Simulation summary

| crystal | space group | method | N(E) within ~0.2 eV of E_F [states/eV per atom] | spin polarization around the Fermi energy [%] | highest spin moment of any atom [Bohr magnetons] |
|---|---|---|---|---|---|
| Ag1 Co1 Sb1 Sn1 | Pmn2₁, no. 31 | GGA-PBE | 0.609 | -13.68 | 0.750 |
| Co3 Cu1 Ni1 | R3m, no. 160 | RPBE | 0.909 | -65.68 | 1.636 |